- gas-phase dissociation SiMe3(NHMe) → SiMe2(NHMe) + CH3: r²SCAN-D4//ωB97X-D3(BJ) (remark: not checked against measurements) bond dissociation energy (BDE) at 0 K 3.54 eV
- gas-phase dissociation MoO2Cl(OiPr) → MoO2Cl + OiPr: ωB97M-V//ωB97X-D3(BJ) (remark: not checked against measurements) bond dissociation energy (BDE) at 0 K 4.20 eV
- reaction TaOCl(g) → TaO(g) + Cl(g): r²SCAN-D4//ωB97X-D3(BJ) (remark: not checked against measurements; a ground state's spin is unsure; lacks the spin-orbit correction) bond dissociation energy (BDE) at 0 K 4.80 eV
- unimolecular gas-phase decomposition of GaH(OH$_2$) to GaH + H$_2$O: B2GP-PLYP-D3(BJ)//ωB97X-D3(BJ) (remark: not checked against measurements) bond dissociation energy (BDE) at 0 K 0.26 eV
- gas-phase dissociation MoCpH → MoH + Cp: r²SCAN-D4//ωB97X-D3(BJ) (remark: not checked against measurements; a ground state's spin is unsure) bond dissociation energy (BDE) at 0 K 2.77 eV
- reaction SiHF$_2$Cl(g) → SiF$_2$Cl(g) + H(g): r²SCAN-D4//ωB97X-D3(BJ) (remark: not checked against measurements) bond dissociation energy (BDE) at 0 K 3.91 eV
- gas-phase dissociation Y(OMe)2 → Y(OMe) + OCH3: B2GP-PLYP-D3(BJ)//ωB97X-D3(BJ) (remark: not checked against measurements) bond dissociation energy (BDE) at 0 K 4.44 eV
- gas-phase dissociation c-C4H7F → C4H7 (SMILES [CH]1CCC1) + F, parent molecule: fluorocyclobutane: PBE0-D3(BJ)//ωB97X-D3(BJ) (remark: not checked against measurements) bond dissociation energy (BDE) at 0 K 4.82 eV
- gas-phase dissociation SiMe3Br → SiMe3 + Br: ωB97M-V//ωB97X-D3(BJ) (remark: not checked against measurements) bond dissociation energy (BDE) at 0 K 4.35 eV
- the gas-phase dissociation GeMeI → GeMe + I: PBE0-D3(BJ)//ωB97X-D3(BJ) (remark: not checked against measurements) bond dissociation energy (BDE) at 0 K 2.95 eV
- unimolecular gas-phase decomposition of Ta(OH)$_2$ to Ta(OH) + OH: CCSD(T)//ωB97X-D3(BJ) (remark: not checked against measurements; a ground state's spin is unsure; spin-contaminated) bond dissociation energy (BDE) at 0 K 5.81 eV
- reaction SnCl$_2$I$_2$(g) → SnCl$_2$I(g) + I(g): r²SCAN-D4//ωB97X-D3(BJ) (remark: not checked against measurements) bond dissociation energy (BDE) at 0 K 2.26 eV
- gas-phase dissociation SiCl3(Me-amd) → SiCl3 + Me-amd, Me-amd: N,N'-dimethylacetamidinato: B2GP-PLYP-D3(BJ)//ωB97X-D3(BJ) (remark: not checked against measurements) bond dissociation energy (BDE) at 0 K 4.45 eV
- gas-phase dissociation NbO(OMe)3 → NbO(OMe)2 + OCH3: ωB97M-V//ωB97X-D3(BJ) (remark: not checked against measurements) bond dissociation energy (BDE) at 0 K 4.53 eV
- reaction SiClBr$_2$I(g) → SiBr$_2$I(g) + Cl(g): ωB97M-V//ωB97X-D3(BJ) (remark: not checked against measurements) bond dissociation energy (BDE) at 0 K 4.49 eV
- gas-phase dissociation MoCl3(OtBu) → MoCl2(OtBu) + Cl: r²SCAN-D4//ωB97X-D3(BJ) (remark: not checked against measurements) bond dissociation energy (BDE) at 0 K 3.64 eV
- the gas-phase dissociation AsH2Me → AsH2 + CH3: PBE0-D3(BJ)//ωB97X-D3(BJ) (remark: not checked against measurements) bond dissociation energy (BDE) at 0 K 2.62 eV
- the gas-phase dissociation BH2(iPr) → BH2 + iPr: r²SCAN-D4//ωB97X-D3(BJ) (remark: not checked against measurements) bond dissociation energy (BDE) at 0 K 3.82 eV
- reaction SbCl$_5$(g) → SbCl$_4$(g) + Cl(g): PBE0-D3(BJ)//ωB97X-D3(BJ) (remark: not checked against measurements) bond dissociation energy (BDE) at 0 K 2.32 eV
- reaction WOCl$_4$(AsH$_3$)(g) → WCl$_4$(AsH$_3$)(g) + O(g): PBE0-D3(BJ)//ωB97X-D3(BJ) (remark: not checked against measurements) bond dissociation energy (BDE) at 0 K 5.63 eV
- reaction SiCl$_2$BrI(g) → SiClBrI(g) + Cl(g): r²SCAN-D4//ωB97X-D3(BJ) (remark: not checked against measurements) bond dissociation energy (BDE) at 0 K 4.34 eV
- gas-phase dissociation Mg(OH)(OiPr) → Mg(OiPr) + OH: B2GP-PLYP-D3(BJ)//ωB97X-D3(BJ) (remark: not checked against measurements) bond dissociation energy (BDE) at 0 K 4.58 eV
- gas-phase dissociation La(OMe)2 → La(OMe) + OCH3: CCSD(T)//ωB97X-D3(BJ) (remark: not checked against measurements) bond dissociation energy (BDE) at 0 K 4.56 eV
- gas-phase dissociation AlMe3(C2H4) → AlMe2(C2H4) + CH3: ωB97M-V//ωB97X-D3(BJ) (remark: not checked against measurements) bond dissociation energy (BDE) at 0 K 2.73 eV
- gas-phase dissociation Si(vinyl)F2 → SiF2 + C2H3: CCSD(T)//ωB97X-D3(BJ) (remark: not checked against measurements) bond dissociation energy (BDE) at 0 K 2.06 eV
- reaction GeCl(NH$_2$)$_3$(g) → Ge(NH$_2$)$_3$(g) + Cl(g): CCSD(T)//ωB97X-D3(BJ) (remark: not checked against measurements) bond dissociation energy (BDE) at 0 K 4.30 eV
- reaction SeHBr(g) → SeH(g) + Br(g): B2GP-PLYP-D3(BJ)//ωB97X-D3(BJ) (remark: not checked against measurements) bond dissociation energy (BDE) at 0 K 2.02 eV
- gas-phase dissociation SiF(NMe2)3 → SiF(NMe2)2 + NMe2: r²SCAN-D4//ωB97X-D3(BJ) (remark: not checked against measurements) bond dissociation energy (BDE) at 0 K 3.96 eV
- unimolecular gas-phase decomposition of Co(CO)$_2$(NO) to Co(CO)$_2$ + NO: B2GP-PLYP-D3(BJ)//ωB97X-D3(BJ) (remark: not checked against measurements; the double hybrid and the other functionals disagree; spin-contaminated) bond dissociation energy (BDE) at 0 K 0.52 eV
- unimolecular gas-phase decomposition of RhH(CO) to RhH + CO: r²SCAN-D4//ωB97X-D3(BJ) (remark: not checked against measurements) bond dissociation energy (BDE) at 0 K 2.39 eV
- gas-phase dissociation AcOnBu → CH3CH2CH2CHOC(O)CH3 + H, parent molecule: butyl acetate: B2GP-PLYP-D3(BJ)//ωB97X-D3(BJ) (remark: not checked against measurements) bond dissociation energy (BDE) at 0 K 4.06 eV
- the gas-phase dissociation ZnCl2(NMe3) → ZnCl(NMe3) + Cl: B2GP-PLYP-D3(BJ)//ωB97X-D3(BJ) (remark: not checked against measurements) bond dissociation energy (BDE) at 0 K 4.64 eV